Calculated properties

[PBEsol] LiBa2AgAs2 [P-6m2] (remark: doubtful): conduction-band effective mass = 0.06 mₑ
[r²SCAN] monoclinic ordered Sn0.25Si0.75 [Cm, #8]: D_calc = 3.603 g/cm3, avg. NN distance rNN = 2.415 Å, lattice constant a = 13.38 Å, b-axis lattice constant = 4.038 Å, lattice constant c = 7.027 Å, conventional unit cell angle β = 99.81 deg
[PBEsol] tetragonal Al1 In1 Mg1 Te4 [I-4, #82], +2% strain applied along the [100] axis: E(ε) − E(0) = 0.991 meV per atom, uniaxial tensile stress (negative in compression) = 0.494 GPa
[PBEsol] monoclinic Li1 Rb1 S2 Zn1 [C2/c, #15], +1.5% biaxial strain parallel to (100): average volume per atom = 22.1 Å^3/atom
[PET-OMAD-S (machine-learned potential)] GaAl5P3Bi3 [Pmm2] (remark: without LO-TO splitting): highest-frequency Γ mode without LO–TO splitting = 408 cm⁻¹
[PBEsol] tetragonal Hg1 Pb3 Se4 [P4/mmm, #123]: lowest ω_opt(Γ) (< 0 if imaginary) = -25.82 cm⁻¹
[PET-OMAD-S (machine-learned potential)] hexagonal Mo1 N4 Ti2 Zr1 [P-6m2, #187]: elastic stiffness c44 = 126.4 GPa, Poisson's ratio from the Hill-averaged bulk and shear moduli = 0.272, longitudinal wave speed cL in a polycrystal = 8.164 km s⁻¹, transverse sound velocity vt of the polycrystalline aggregate = 4.566 km s⁻¹, Debye temperature derived from elastic moduli = 697.8 K
[LDA] monoclinic H1 Na1 S1 [P2_1/m, #11], keeping the NaHSe lattice: lowest ω_opt(Γ) (< 0 if imaginary) = 75.51 cm⁻¹
[PBEsol] orthorhombic Nb1 Pt2 [Immm, #71] (remark: without LO-TO splitting): highest-frequency Γ mode without LO–TO splitting = 199 cm⁻¹
[PBEsol] trigonal silver fulminate (AgNCO) [R-3, #148], at p = 4 GPa: low-frequency dielectric constant = 7.2
[r2SCAN+rVV10] trigonal Ge2 Te3 [P-31m, #162]: average DOS within approximately ±0.4 eV of the Fermi level = 0.357 states/eV per atom
[HSE06] monoclinic Al1 O4 W1 [C2/m, #12], -1% biaxial strain parallel to (001): computed band gap = 2.35 eV